Computed values

Ru(0001) (clean surface), reaction C2H3O2* → C2H3O* + O* at a full inhibitor layer of acetic acid (bound by AcOH → C2H3O2* + ½ H2; 7.6 per nm²), 1.57 nm² cell by transition-state theory on r2SCAN+rVV10 (remark: this method missed its lab check on layers' densities and losses; other bonds change too) → decadic logarithm of the prefactor k_0 (in s⁻¹) for the forward step at 250 °C 13.4, log10 k_fwd (k_fwd in s⁻¹) at 250 °C -12.9
bare C54 TiSi₂(001) surface, reaction MoO2Cl2 → MoOCl* + O* + Cl* (in which further bonds part too), 1.57 nm² cell by r2SCAN+rVV10 (remark: other bonds change too; the slab has a lower form) → Bader net atomic charge of the reacting Si at the saddle point 0.41 e, Bader net atomic charge of the reacting Mo at the saddle point 0.93 e, Bader net atomic charge of the reacting O at the saddle point -1.43 e
non-crystalline InGaZnO₄ formed by cooling at 3 kelvin per picosecond, O atom (bonded to 1 In, 1 Ga and 1 Zn at 1.81 to 2.17 Å), defect-free, quenched sample 4 by r2SCAN (remark: such values missed their lab check; a learned potential made the glass) → ¹⁷O quadrupole coupling constant (C_Q) 5.70 MHz, EFG asymmetry parameter η 0.46
outward diffusive transport of carbon at the stepped (321)-oriented Mo surface, 1.8 C atoms/nm², from its most stable site 2.15 to 4.3 Å deep to that up to 2.15 Å deep by RPBE + harmonic transition-state theory on rescaled rev-vdW-DF2 geometries and vibrations → common logarithm of the first-order rate constant (s⁻¹) at 200 °C -2.0, common logarithm of the first-order rate constant (s⁻¹) at 300 °C 0.6, common logarithm of the first-order rate constant (s⁻¹) at 400 °C 2.5
one Sn atom on free-standing monolayer 1H-NbS2 with two S vacancies, one in each face and as close as they can be by rev-vdW-DF2 (remark: the same calculation in r2SCAN+rVV10 missed its lab check) → saddle-point energy for passing through, measured from the free-atom limit -1.99 eV, transition-state energy of through-layer migration, bulk tin as reference 1.30 eV, relative energy of the pass-through transition state (zero: adatom on pristine sheet) 2.26 eV
lone Rh ad-atom directly on InP(110), with no layer in between by transition-state theory on PBEsol with r2SCAN+rVV10's prefactor (remark: the same calculation in r2SCAN+rVV10 missed its lab check on barriers; it lies within the top layers, so is no ordinary adatom) → hopping rate per path in the easiest direction at 25 °C 480 s⁻¹, hopping rate per path in the easiest direction at 100 °C 42000 s⁻¹, hopping rate per path in the easiest direction at 250 °C 6.9e+06 s⁻¹, hopping rate per path in the easiest direction at 400 °C 1.2e+08 s⁻¹
added ruthenium atom in borosilicate glass with B:Si = 4:15, mean over cells' lowest sites by PBEsol on r2SCAN geometries (remark: not checked against measurements; the glass is a bond-switching model) → charge-state transition level (0/+1) referenced to the VBM 2.43 eV, charge-state transition level (-1/0) referenced to the VBM 3.54 eV
tetragonal lanthanum disilicide in #141, interstitial chlorine (Clᵢ) by PBEsol (remark: not checked against measurements) → formation energy relative to the most stable Cl site in the extreme La-rich limit, where a native defect has zero formation energy 1.26 eV, formation energy relative to the most stable Cl site in the extreme Si-rich limit, where a native defect has zero formation energy 1.32 eV, defect formation energy relative to the lowest-energy Cl site, with chemical potentials halfway between their extremes 0.53 eV
bare W(110) versus amorphous Si3N4 with 4.3 NH2 and 4.3 NH per nm², initial uptake of HfI4 after the inhibitor acetylacetone (enol) (100 Pa; a full layer wherever it stays), precursor at 10 Pa by transition-state theory on rev-vdW-DF2//r2SCAN+rVV10 (no better than guessing on published processes) (remark: this method missed its lab check on sticking probabilities; first steps on ideal surfaces, not a film's selectivity; one patch of a glass that a learned potential made; the limits are for a further step that takes 1 s or no time; the slab has a lower form; this approach missed its lab check on selectivity; uptake on Si3N4 may be too high) → lower bound on the orders of magnitude by which uptake is faster on W(110) than on Si₃N₄ at 350 °C -17.6, upper limit of log10 of the uptake rate on W(110) over that on Si₃N₄ at 350 °C -15.3
the gas-phase reaction ZnMe(CF3) → Zn(CF3) + Me by a collision-limit estimate on PBE0-D3(BJ) (remark: not checked against measurements) → upper bound on log10(k∞/s⁻¹) at 200 °C -15.0, upper bound on log10(k∞/s⁻¹) at 300 °C -9.2, upper bound on log10(k∞/s⁻¹) at 400 °C -5.1
cubic iridium in #225, randomly located oxygen interstitial defects (O_i), 12.0 per 100 lattice sites, atoms at rest, averaged over directions by r2SCAN + Kubo-Greenwood on PBEsol geometries (remark: not checked against measurements) → residual resistivity ρ_0 60.7 uOhm cm, residual electrical resistivity normalized by defect concentration 5.1 μΩ cm per % of sites
the gas-phase ion-pair formation e⁻ + InCl3(AsH3) → InCl3⁻ + AsH3⁺ + e⁻ by CCSD(T)//ωB97X-D3(BJ) (remark: not checked against measurements) → thermodynamic threshold energy at 0 K 7.86 eV
3C polytype of SiC (F-43m) in which antimony substitutes for 1.56% of the carbon atoms (7.6×10²⁰ dopants per cm³), periodic array of neutral dopants, at the undoped r2SCAN lattice, no spin-orbit coupling by r2SCAN (remark: not checked against measurements; the valence band edge is ill-defined) → calculated in-gap impurity band centroid above the valence band edge 0.18 eV, calculated energy of the in-gap impurity band bottom with respect to the valence band edge -0.01 eV, calculated high-energy edge of the impurity band in the forbidden gap, measured from the top of the valence band 0.33 eV, proportion of in-gap impurity band states occupied by electrons 100 %, dopant (Sb) contribution to the in-gap defect band 26 %, degree of localisation of the in-gap impurity band on the atoms neighbouring Sb 10 %
AlBr(g) + e⁻ → Al(g) + Br⁻(g) by CCSD(T)//ωB97X-D3(BJ) (remark: not checked against measurements) → thermodynamic threshold energy at 0 K 1.20 eV
the reaction Nb(N(CH3)2)5(g) + 2 SiH3CH3(g) → NbSi2(s) + 5 CH3NCH2(g) + 9/2 H2(g) + 2 CH4(g) by RPBE//rev-vdW-DF2 (remark: this method missed its lab check, putting depositions too far uphill) → ΔE_rxn (electronic) 2.49 eV, Δ_rG at 200 °C, p_i = 1 bar for every gas -3.94 eV, Δ_rG at 300 °C, p_i = 1 bar for every gas -5.11 eV, Δ_rG at 400 °C, p_i = 1 bar for every gas -6.27 eV
3C-silicon carbide, complex formed by oxygen on the carbon site and a carbon-site vacancy (OC–VC), in its lowest form at each charge by HSE06 (remark: not checked against measurements) → lowest principal value of the elastic dipole tensor for q = +1, E_F = E_VBM (positive = expansive) -26.2 eV, median eigenvalue of P_ij for q = +1 and E_F = E_v (positive = lattice expansion) -2.0 eV, highest principal component of the elastic dipole tensor, P_max (charge state +1, Fermi level at the valence band maximum, positive for expansion of the host) 17.2 eV